Simulation summary

* GaNiZr4N2 [P-6m2, #187], -1.5% biaxial strain parallel to (0001): MACE-MPA-0 (machine-learned potential) strain energy Es 5.041 meV per atom, average in-plane stress (tensile positive) -3.483 GPa
* ZnCaSi [P6_3/mmc, #194], -0.75% biaxial strain parallel to (0001): PET-OMAD-S (machine-learned potential) strain energy Es 1.066 meV per atom, average in-plane stress (tensile positive) -1.137 GPa
* EuCuSF [P4/nmm], +2% uniaxial strain along [001], other dimensions held: PET-OMat-S (machine-learned potential) strain energy Es 1.874 meV per atom, applied uniaxial stress (σ > 0 for tension) 1.813 GPa
* Ti3ZnLi2O8 [P2_13, #198], +1.6% biaxial strain parallel to (001): rigid-ion Morse (force field) strain energy Es 2.884 meV per atom, average in-plane stress (tensile positive) 2.658 GPa